DFT results

Sn on Ga's site with added H near the interface of amorphous SiO2 on amorphous InGaZnO4, 0.2 Å into the amorphous InGaZnO4 from interface 1
functional: r2SCAN meta-GGA
remark: one site in one model; not checked against measurements
Eb (positive if bound) vs. interstitial H 6.0 Å into amorphous InGaZnO4, EF at the valence band maximum of amorphous InGaZnO4: -0.26 eV
H binding energy relative to interstitial H 6.0 Å into a-InGaZnO4, positive if bound, EF at midgap of a-InGaZnO4: -0.26 eV
Eb(H) referenced to H interstitial 6.0 Å inside a-InGaZnO4, bound > 0, EF = EC of a-InGaZnO4: -0.26 eV